Computed values

(11-20) BaSrPtGe surface [#160], 11.0 Å thick film; DFT-LDA; work function 3.00 eV
(1 1 0) Ti4WRu3 surface [#123], 4.3 Å thick film; DFT (PBEsol); surface energy 2.62 J/m2
Rh2Pt [Pnma], neutral Rh-on-Pt antisite, 24-atom cell, Rh-rich; BEEF-vdW (remark: doubtful: it includes the strain energy of another functional's geometry); formation energy -0.06 eV
(1 0 0) LaZrTe3 surface [#12], 12.6 Å thick film; r2SCAN meta-GGA; mean distance to the nearest neighbour 2.980 Å; distance between the film's outermost nuclei 10.55 Å; shortest distance between two atoms 2.868 Å
(0 0 1) Ti5WRu6 surface [#71], 19.4 Å thick film; HSE06 hybrid DFT; work function 4.68 eV
ordered Mg0.5Cd1.5TaPd9 [#107]; MACE-MPA-0 (machine-learned potential); transverse speed of sound in a polycrystal 2.262 km/s; elastic Debye temperature 298.7 K
MnAu3Cu4 [#51], Pt dopant on a Cu site (site 1 of 2), substituted fraction x = 1/16; DFT (PBEsol); density of states within about 0.4 eV of the Fermi level 0.392 states/eV per atom; spin polarisation near the Fermi level -23.33 %; net spin moment of the cell 16.09 μB; largest spin moment on one atom 3.800 μB
Ba3Sc2Bi4 [#12]; r2SCAN meta-GGA; lattice constant a 15.81 Å; lattice constant b 4.958 Å; lattice constant c 10.81 Å
Ag5InSn [#15]; DFT (PBEsol); density of states within about 0.4 eV of the Fermi level 0.252 states/eV per atom
(11-20) RuNi2Cu2 surface [#166], 7.7 Å thick film; HSE06 hybrid DFT; density of states within about 0.2 eV of the Fermi level 0.456 states/eV per atom
AsP [#166], freestanding sheet, 2 monolayers; BEEF-vdW; cleavage energy 0.09 J/m2
Pd3Sn2S2 [#199]; AM05; density of states within about 0.4 eV of the Fermi level 0.354 states/eV per atom
Co2Pt4Ni3 [#12]; DFT (PBEsol); net magnetic moment 0.79 μB/atom
(1 1 0) fluorite-type RaF2 surface, 11.2 Å thick film; DFT (PBEsol); electron affinity 0.90 eV
Ta2CN [P3m1], (11-20) surface, 6.5 Å film; DFT (PBEsol); density of states within about 0.2 eV of the Fermi level 0.420 states/eV per atom
rhombohedral Sb; DFT (PBEsol); density of states within about 0.4 eV of the Fermi level 0.209 states/eV per atom
(1 1 0) TiNb3 surface [#225], 9.2 Å thick film; r2SCAN meta-GGA; work function 4.53 eV
ordered HfSe1.5Te0.5 [#10], neutral interstitial Li, 24-atom supercell, referenced to the pure elements; r²SCAN+D3(BJ)+SOC (remark: doubtful: it includes the strain energy of another functional's geometry); formation energy -1.54 eV
Hg2Zn5S4Se3 [Cm], neutral Hg vacancy (next to 1 S and 3 Se), 42-atom cell, from the pure elements; DFT (PBEsol); formation energy 1.04 eV
Ca2Pd2Bi [#15]; r2SCAN meta-GGA; volume 23.4 Å³/atom
V11Ru [C2/m], Hf substituting for V (site 3 of 5), 1 in 22; DFT (PBEsol); density of states within about 0.4 eV of the Fermi level 1.320 states/eV per atom
CuMn5S8 [#119], Cd dopant on a Mn site (4-fold site), substituted fraction x = 1/10; optB88-vdW (remark: doubtful: it includes the strain energy of another functional's geometry); substitution energy 0.55 eV
ordered In0.5Ga0.5P0.25Sb0.75 [#38]; r2SCAN meta-GGA; lattice constant a 4.348 Å; lattice constant b 8.762 Å; lattice constant c 12.42 Å; density 5.370 g/cm³; mean distance to the nearest neighbour 2.592 Å; mean distance from In to its 4 nearest neighbours 2.745 Å
(11-20) LiBa2AgP2 surface [#187], 4.4 Å thick film; r²SCAN+D3(BJ)-ATM+SOC; ionization energy 2.62 eV
La3Sn4Bi [#140], Sb dopant on a Bi site, substituted fraction x = 1/4; rMS-RPBEl (remark: doubtful: it includes the strain energy of another functional's geometry); substitution energy -0.48 eV
Sr2PdCu3Sn4 [C222], Zr substituting for Sr, 1 in 6; DFT (PBEsol); substitution energy 1.50 eV
(1 0 0) SrAgAl2Si surface [#44], 6.3 Å thick film; r2SCAN meta-GGA; work function 3.79 eV
ordered Mg0.25Hg0.125Zn0.625S [#156], neutral Zn vacancy (site 3 of 5), 64 atoms per supercell; mBEEF; calculated gap between filled and empty levels 0.000 eV
In4N3P [#6], S dopant on a N site (site 2 of 3), substituted fraction x = 1/12; MACE-MPA-0+D3(BJ) (machine-learned potential); substitution energy -0.46 eV
hexagonal HfB2, Nb dopant on a Hf site, substituted fraction x = 1/8; DFT-LDA; density of states within about 0.4 eV of the Fermi level 0.137 states/eV per atom
La2Pd2Cu [Immm], neutral Cu vacancy, 40-atom cell; r2SCAN meta-GGA; density of states within about 0.4 eV of the Fermi level 0.734 states/eV per atom
Zn3Mo2O9 [#11], Te dopant on a Mo site (site 2 of 2), substituted fraction x = 1/4; HSE06 hybrid DFT (remark: doubtful: it includes the strain energy of another functional's geometry); substitution energy 5.14 eV